Simulation summary

HSE06 predicts that Ti2SnSrO6 (I-42m, #121) has a calculated lowest direct bandgap of 2.425 eV.
GW (G₀W₀@PBE) predicts that SnGeSi2O8 (Pm) (at 7.5 GPa) has a calculated lowest direct bandgap of 4.527 eV.
PBEsol predicts that C (Fd-3m, #227) ([110] axis strained uniaxially by -0.5%) has a calculated lowest direct bandgap of 5.464 eV. Experiment gives unstrained C (diamond, Fd-3m) a smallest direct gap of 7.4 eV (single crystal, 300 K, type IIa, optical).
PBEsol predicts that AlGaBN3 (P3m1, #156) (3 GPa) has a calculated lowest direct bandgap of 3.319 eV.
PBE+D3(BJ) predicts that ordered MoS0.75Te1.25 (Pm, #6) has a calculated lowest direct bandgap of 0.917 eV.
PBE0@PBE predicts that InGaTe2 (I222) (remark: doubtful: the step to a band edge, which was taken from another method's bands, may not hold here) has a calculated lowest direct bandgap of 1.101 eV.
r2SCAN predicts that Ti2SrPbO6 (P4/mmm, #123) has a calculated lowest direct bandgap of 2.344 eV.
HSE06@PBE gives ordered Hf0.5Zr0.5O2 (P-4m2, #115) (+3.6% uniaxial deformation along [001], cell otherwise fixed) a calculated lowest direct bandgap of 6.455 eV.
TPSS gives La3NbO7 (Cmcm) (+1.2% uniaxial strain along [100]) a calculated lowest direct bandgap of 3.231 eV.
r2SCAN gives ordered GaTe0.75Se0.25 (P3m1, #156) a calculated lowest direct bandgap of 0.727 eV.
HSEsol predicts that BaZn2CTe (P3m1) has a calculated lowest direct bandgap of 0.711 eV.
PBEsol predicts that ordered Ga0.75Al0.25P (P3m1, #156) (in the unit cell of Ga3AlAs4) has a calculated lowest direct bandgap of 0.966 eV.